DFT results

Q: What does PBE give for diindium monoxide [Pn-3m, no. 224]?
A: The average DOS within approximately ±0.2 eV of the Fermi level is 0.492 states/eV per atom.

Q: What does PBEsol give for In₃GaN₄ [R3m, no. 160]?
A: The volume per atom is 14.5 A^3/atom.